DFT results

PBE gives Al₂TiZr₂Si₄ (space group Cmcm, orthorhombic) a magnetic moment per atom of 0.00 Bohr magnetons per atom.